| compound | symmetry | system | functional | remark | result |
|---|---|---|---|---|---|
| Ir (1 1 0) | - | 8.2 Å film | GGA-PBE | - | density of states within about 0.2 eV of the Fermi energy 1.231 states/eV per atom |
| Nb4CN2 | I4/mmm | (100) surface, 11.1 Å film | PET-OMAD-S (machine-learned potential) | - | specific surface energy 1.60 J/m^2 |
| Li4H8O4Br3Cl | Pm | - | DFT-LDA | doubtful: it includes the strain energy of another functional's geometry | ΔH_f -1.54 eV per atom |
| BiSbSe3 | - | neutral Bi monovacancy (VBi) in a sheet, 20-atom cell, from the pure elements | DFT-LDA | doubtful: it includes the strain energy of another functional's geometry | formation energy 3.46 eV |
| In2PSb (11-20) | P3m1 | 8.7 Å film | GGA-PBE | doubtful: it includes the strain energy of another functional's geometry | specific surface energy 0.29 J/m^2 |
| GaAlO3 | R-3 | Pb at the Ga position (PbGa), 1 in 8 | GGA-PBE | - | net magnetic moment of the simulation cell (spin only) 0.924 Bohr magnetons; maximum atom-resolved spin moment 0.242 Bohr magnetons |
| Ru | - | film with its surfaces parallel to the (111) planes, about 11 Å thick, with Cu for the outermost Ru | GGA-PBE | - | E_vac − E_F 4.73 eV |
| zinc blende HgSe | F-43m | As at the Se position (AsSe), 1 in 16 | DFT-LDA | doubtful: it includes the strain energy of another functional's geometry | substitution energy E_sub 0.97 eV |